Within BEEF-vdW, Ag2InAuSn2 (P-4m2) is found to have a volume of 25 Å³/atom.